tetragonal ZnCa$_2$Sr (P4mm, no. 99) was studied in r²SCAN, where its interband ε2 (3 eV) equals 4.0 and its interband ε2 (5 eV) equals 3.3. Zn2As2O7 (C2/m) was studied in r²SCAN, where its elastic constant (C11) equals 164 GPa, its elastic constant (C12) equals 89.1 GPa, its elastic constant (C13) equals 99.2 GPa, its elastic constant (C22) equals 183 GPa, its elastic constant (C23) equals 118 GPa and its elastic constant (C33) equals 221 GPa. Within r²SCAN, TiCo3Zn2 (Cmmm) (remark: metallic, and in good metals electrons carry most of the heat) is found to have a bulk over shear modulus of 1.62, a longitudinal sound speed of 5.75 km/s, a transverse sound speed of 3.35 km/s, a mean sound speed of 3.72 km/s, a Debye temperature of 481 K and a minimum lattice thermal conductivity of 1.3 W/(m K). LaAuSn (P63mc) was studied in r²SCAN, where its volume equals 26.4 Å³ per atom. triclinic Li$_3$Co$_3$P$_4$O$_{16}$ (P1, no. 1) was studied in r2SCAN+U, where its hole mass (at 12° from a) equals 6.8 m_e and its hole mass (at 12° from the normal to the ac plane) equals 21 m_e. Within r2SCAN+rVV10, monoclinic SnCeRb$_2$Se$_4$ (P2/m, no. 10) is found to have an electrons per atom (filled shells, Rb 4p) of 6.0, a band centre from the valence band top (filled shells, Rb 4p) of -11.26 eV, an electrons per atom (filled shells, Ce 5d) of 2.1, an electrons per atom (filled shells, Ce 4f) of 1.0, a band centre from the valence band top (filled shells, Ce 4f) of -1.16 eV and an electrons per atom (filled shells, Sn 5s) of 1.9. rhombohedral Al$_3$WZr$_2$ (R$\bar{3}$m, no. 166) was studied in r²SCAN, where its shear modulus equals 95.2 GPa, its Young's modulus equals 235 GPa, its Poisson ratio equals 0.23, its density equals 6.92 g/cm³, its hydrostatic bulk modulus equals 146 GPa and its universal anisotropy index equals 0.10. Within r²SCAN, tetragonal SnAg$_2$Ca$_2$ (P4/mbm, no. 127) is found to have an interband ε2 (0.5 eV) of 53, an interband ε2 (0.75 eV) of 61, an interband ε2 (1 eV) of 31, an interband ε2 (1.25 eV) of 16, an interband ε2 (1.5 eV) of 18 and an interband ε2 (2 eV) of 14.